DFT results

Task: estimate the r2SCAN result for an O atom (bonded to 2 In and 2 Zn; 3.02 Å from the defect) at an O vacancy holding one H (charge +1; as H on metal; the missing O was bonded to 2 In and 1 Zn; nearest metals In at 2.0 Å, In at 2.1 Å, Zn at 2.2 Å, Zn at 3.1 Å and Ga at 3.2 Å) in a-InGaZnO$_{4}$ at a low density of 5.24 g/cm³ (remark: not checked against measurements; a learned potential made the glass; without the cell's charged background, about 0.2 eV higher per unit of positive charge; with the core hole its sign may differ).
Answer: initial-state O 1s core-level binding energy shift relative to the O average in the defect-free film -0.09 eV and initial-state chemical shift of the O 1s XPS binding energy from the same atom's defect-free value 0.01 eV

Task: estimate the r2SCAN result for an O atom (bonded to 3 In and 1 Zn; 3.01 Å from the defect) at an O vacancy (charge 0; the missing O was bonded to 2 In and 1 Ga; nearest metals Ga at 1.4 Å, In at 1.8 Å, In at 2.3 Å, Zn at 2.7 Å and Zn at 3.4 Å) in amorphous In-Ga-Zn oxide (In:Ga:Zn = 4:2:3) (remark: not checked against measurements; a learned potential made the glass; with the core hole its sign may differ).
Answer: initial-state O 1s core-level binding energy shift relative to the O average in the defect-free film -0.26 eV and initial-state chemical shift of the O 1s XPS binding energy from the same atom's defect-free value 0.04 eV

Task: estimate the r2SCAN result for an O atom (bonded to 1 In and 2 Ga; 2.89 Å from the defect) at an O vacancy (charge +2; the missing O was bonded to 1 In and 2 Ga; nearest metals Ga at 2.1 Å, In at 2.4 Å, Ga at 2.6 Å, In at 3.3 Å and In at 3.3 Å) in amorphous indium-gallium oxide (2:1 In:Ga) (remark: not checked against measurements; a learned potential made the glass; without the cell's charged background, about 0.2 eV higher per unit of positive charge; with the core hole its sign may differ).
Answer: initial-state O 1s core-level binding energy shift relative to the O average in the defect-free film 0.28 eV and initial-state chemical shift of the O 1s XPS binding energy from the same atom's defect-free value 0.28 eV

Q: What does r2SCAN give for an O atom (bonded to 1 In, 1 Ga and 1 Zn; 2.77 Å from the defect) at an O vacancy holding one H (charge +1; as H on metal; the missing O was bonded to 1 In and 2 Ga; nearest metals In at 1.9 Å, Ga at 2.4 Å, Ga at 2.7 Å, Zn at 3.2 Å and Zn at 3.3 Å) in amorphous indium gallium zinc oxide with an atomic ratio of In:Ga:Zn = 2:1:1 (remark: not checked against measurements; a learned potential made the glass; without the cell's charged background, about 0.2 eV higher per unit of positive charge; with the core hole its sign may differ)?
A: The initial-state O 1s core-level binding energy shift relative to the O average in the defect-free film is -0.10 eV and the initial-state chemical shift of the O 1s XPS binding energy from the same atom's defect-free value is 0.23 eV.